Simulation summary

PBE gives titanium vanadium carbide (TiVC2) (#115) (remark: doubtful: it includes the strain energy of another functional's geometry) a formation energy per atom of -0.1 eV/atom.
Stillinger-Weber (force field) predicts that hexagonal zinc telluride (#186) ((0001)-plane biaxial strain: -3.6%, cell clamped out of plane) has a total energy per atom referenced to zero strain of 31.77 meV atom⁻¹ and a mean in-plane normal stress in the tension-positive convention of -5.994 GPa.